{"compound": "Ag2InGa intermetallic", "space_group": "#123", "method": "hybrid DFT (HSE06)", "atomic volume [Å³/atom]": 19.2}
{"compound": "cesium thallium vanadium selenide (Cs2TlVSe4)", "space_group": "#121", "method": "DFT (r2SCAN)", "atomic volume [Å³/atom]": 36.0}
{"compound": "FeNi2Te4", "space_group": "C2/m", "method": "rev-vdW-DF2", "atomic volume [Å³/atom]": 19.9}
{"compound": "AgHS", "space_group": "#39", "system": "-0.75% biaxial strain parallel to (100)", "method": "rVV10", "atomic volume [Å³/atom]": 18.8}
{"compound": "Zn5SSe4", "space_group": "#119", "method": "Stillinger-Weber (force field)", "atomic volume [Å³/atom]": 22.2}
{"compound": "SrMgAl4", "space_group": "P6/mmm", "system": "+1% uniaxial strain along [11-20]", "method": "mBEEF", "atomic volume [Å³/atom]": 22.4}
{"compound": "LaYLuF3Br6", "space_group": "#8", "method": "HSE06+D3(BJ)", "atomic volume [Å³/atom]": 28.2}
{"compound": "Li2MgTiSe4", "space_group": "I-4", "method": "DFT (LDA)", "atomic volume [Å³/atom]": 23.5}
{"compound": "potassium magnesium tin telluride (K2MgSnTe4)", "space_group": "#121", "method": "PET-OMAD-S (machine-learned potential)", "atomic volume [Å³/atom]": 32.8}
{"compound": "VMoP2", "space_group": "P-3m1", "method": "optB88-vdW", "atomic volume [Å³/atom]": 14.1}
{"compound": "WNb", "space_group": "R3", "method": "PET-MAD-S 1.6 (machine-learned potential)", "atomic volume [Å³/atom]": 17.2}
{"compound": "B4P3Sb", "space_group": "Amm2", "system": "+1.5% uniaxial strain along [001]", "method": "PET-MAD-S 1.6 (machine-learned potential)", "atomic volume [Å³/atom]": 13.2}